First-principles data

amorphous germanium-antimony-tellurium-selenium (16 at.% Ge, 27 at.% Sb, 43 at.% Te and 14 at.% Se) was studied in r2SCAN+rVV10 (remark: a learned potential made the glass), where its density equals 5.599 g/cm³, its Young's modulus equals 21.1 GPa, its mean coordination equals 2.74, its mean bond length equals 2.777 Å and its formation energy equals -0.0275 eV/atom.

amorphous Ta₁₇.₁Ti₇.₆Zr₅.₈O₆₉.₅ was studied in r2SCAN+rVV10 (remark: a learned potential made the glass), where its density equals 6.531 g/cm³, its Young's modulus equals 103 GPa, its mean coordination of the cations equals 5.84, its mean bond length equals 1.997 Å and its formation energy equals -3.19 eV/atom.

amorphous Hf77Si23 oxynitride with 5% N was studied in r2SCAN+rVV10 (remark: a learned potential made the glass), where its density equals 7.918 g/cm³, its Young's modulus equals 136 GPa, its mean coordination of the cations equals 5.78, its mean bond length equals 2.033 Å and its formation energy equals -3.43 eV/atom.

amorphous germanium-tellurium-selenium (10 at.% Ge, 77 at.% Te and 13 at.% Se) was studied in r2SCAN+rVV10 (remark: a learned potential made the glass), where its density equals 5.387 g/cm³, its Young's modulus equals 18.3 GPa, its mean coordination equals 2.34, its mean bond length equals 2.706 Å and its formation energy equals 0.0639 eV/atom.

Within r2SCAN+rVV10, amorphous Al₂₈.₆Si₇.₃K₄.₄O₅₉.₇ (remark: a learned potential made the glass) is found to have a density of 2.776 g/cm³, a Young's modulus of 109 GPa, a mean coordination of the cations of 4.74, a mean bond length of 1.987 Å and a formation energy of -3.10 eV/atom.

Within r2SCAN+rVV10, amorphous Si0.91B0.09O1.19N0.51 (remark: a learned potential made the glass) is found to have a density of 2.525 g/cm³, a Young's modulus of 120 GPa, a mean coordination of the cations of 3.91, a mean bond length of 1.649 Å and a formation energy of -2.27 eV/atom.

amorphous Si₃₆.₇Mg₁.₉O₃₃.₈N₂₇.₆ was studied in r2SCAN+rVV10 (remark: a learned potential made the glass), where its density equals 2.707 g/cm³, its Young's modulus equals 144 GPa, its mean coordination of the cations equals 4.01, its mean bond length equals 1.706 Å and its formation energy equals -2.00 eV/atom.

Within DFT-r2SCAN, amorphous Mo73Al27 (remark: a learned potential made the glass) is found to have a density of 8.167 g/cm³, a mean coordination of 12.7, a mean bond length of 2.837 Å and a formation energy of 0.0982 eV/atom.

Within DFT-r2SCAN, amorphous iron-niobium-boron (79 at.% Fe, 9 at.% Nb and 12 at.% B) (remark: a learned potential made the glass) is found to have a density of 7.615 g/cm³, a mean coordination of 12.3, a mean bond length of 2.558 Å and a formation energy of 0.0813 eV/atom.

amorphous Si86P8La6 oxide was studied in r2SCAN+rVV10 (remark: a learned potential made the glass), where its density equals 2.592 g/cm³, its Young's modulus equals 70.5 GPa, its mean coordination of the cations equals 4.17, its mean bond length equals 1.699 Å and its formation energy equals -2.96 eV/atom.

Within a learned potential, amorphous germanium-arsenic-selenium (33 at.% Ge, 12 at.% As and 55 at.% Se) is found to have a density of 4.344 g/cm³, a number density of 34.24 atoms/nm³ and a mean coordination of 2.798.

amorphous Al80Ta20 oxide was studied in r2SCAN+rVV10 (remark: a learned potential made the glass), where its density equals 4.612 g/cm³, its Young's modulus equals 143 GPa, its mean coordination of the cations equals 4.88, its mean bond length equals 1.853 Å and its formation energy equals -3.17 eV/atom.